tetragonal CaPd2Zn2 (space group I4/mmm, no. 139) | DFT-HSE06 | N(E) within ~0.2 eV of E_F 0.290 states/eV per atom
tetragonal AgCuZnPbSe4 (space group I-4, no. 82) | DFT (LDA) | N(E) within ~0.2 eV of E_F 0.294 states/eV per atom | G_VRH 19.23 GPa | Hill-averaged Young's modulus 52.45 GPa | c11 79.65 GPa | c12 57.27 GPa | c13 56.18 GPa
orthorhombic Ti4N3O (space group Cmmm, no. 65) | DFT-HSE06 | N(E) within ~0.2 eV of E_F 0.285 states/eV per atom
monoclinic TaRh (space group P2/m, no. 10) | DFT-HSE06 | N(E) within ~0.2 eV of E_F 0.752 states/eV per atom
SnGe2C (space group R3m), at 6 GPa | DFT (LDA) | N(E) within ~0.2 eV of E_F 0.052 states/eV per atom
orthorhombic PdSnIn2 (space group Cmmm, no. 65) | r2SCAN-L | N(E) within ~0.2 eV of E_F 0.546 states/eV per atom | Fermi-surface average of v_F 7.344 10⁵ m/s
tetragonal KAg2SbSe4 (space group I-42m, no. 121) | DFT-PBEsol | N(E) within ~0.2 eV of E_F 0.034 states/eV per atom
cubic Li2CuBi (space group F-43m, no. 216) | DFT-r2SCAN | N(E) within ~0.2 eV of E_F 0.008 states/eV per atom
monoclinic Al3W2Mo (space group P2/m, no. 10) | r2SCAN+SOC | N(E) within ~0.2 eV of E_F 0.536 states/eV per atom
hexagonal MnIn (space group P6/mmm, no. 191), +2% uniaxial strain along [11-20], other dimensions held | DFT-PBEsol | N(E) within ~0.2 eV of E_F 1.057 states/eV per atom | DOS spin polarization near E_F -57.35 % | maximum local spin moment 2.959 μB | E_strain 3.008 meV per atom | axial stress under uniaxial loading (tensile positive) 2.454 GPa
rhombohedral ScTaC2 (space group R-3m, no. 166), on the lattice of YTaC2 | DFT-HSE06 | N(E) within ~0.2 eV of E_F 0.104 states/eV per atom
tetragonal NbPdZn2 (space group P4/mmm, no. 123) | OFR2 (remark: doubtful: it relaxed to a cell whose proportions differ from the given one's by over 8%) | N(E) within ~0.2 eV of E_F 0.400 states/eV per atom | Fermi-surface average of v_F 5.020 10⁵ m/s
B19 TiAu, +1.5% biaxial strain in the (001) plane | r2SCAN+SOC (remark: doubtful: the average over energy may be far from the value at the Fermi level itself, and can even change the other way) | N(E) within ~0.2 eV of E_F 0.746 states/eV per atom
tetragonal Ti2MoSi (space group P42/mmc, no. 131) | DFT-PBEsol | N(E) within ~0.2 eV of E_F 1.298 states/eV per atom | G_VRH 69.14 GPa | Hill-averaged Young's modulus 183.8 GPa | c11 282.5 GPa | c12 135.0 GPa | c13 108.5 GPa
tetragonal BaPdGa (space group P4/nmm, no. 129) | DFT-PBEsol | N(E) within ~0.2 eV of E_F 0.706 states/eV per atom | orientationally averaged unscreened plasma frequency 3.499 eV | ħω_p,ab 3.840 eV | free-carrier plasma energy in the c direction 2.688 eV | directionally averaged resistivity–mean free path product 19.08 10⁻¹⁶ Ω m² | product of resistivity and electron mean free path in the ab plane 16.96 10⁻¹⁶ Ω m²
hexagonal TaRu3 (space group P63/mmc, no. 194) | r2SCAN+rVV10 | N(E) within ~0.2 eV of E_F 1.175 states/eV per atom